DFT results

Task: estimate the r²SCAN with a full core hole result for an O atom (neighbours Zn at 2.02 Å (which has 5 O), In at 2.17 Å (5 O), In at 2.18 Å (5 O), Zn at 2.29 Å (4 O); 2.66 Å from the defect) at an O vacancy (charge 0; the missing O was bonded to 2 In and 2 Zn; nearest metals In at 1.7 Å, In at 2.0 Å, Zn at 2.1 Å, Zn at 2.5 Å and In at 3.6 Å) in amorphous In-Zn oxide (In:Zn = 1:1) (1 eV broadening, energy scale calibrated to ZnO's measured peak) (remark: such values missed their lab check; a learned potential made the glass).
Answer: onset energy of the oxygen K-edge NEXAFS spectrum at the 0.25 Mb level 531.20 eV, center of gravity of the O K-edge absorption from 528 to 548 eV 538.09 eV, O K-edge NEXAFS peak position (1st of 2) 532.5 eV and O K-edge absorption peak energy (2nd of 2 peaks) 537.3 eV